DFT results

Q: What does SevenNet-l3i5+D3(BJ) (machine-learned potential) give for Al2PAs [R3m] (+1.5% uniaxial strain along [11-20])?
A: The lowest ω_opt(Γ) (< 0 if imaginary) is 86.00 cm-1.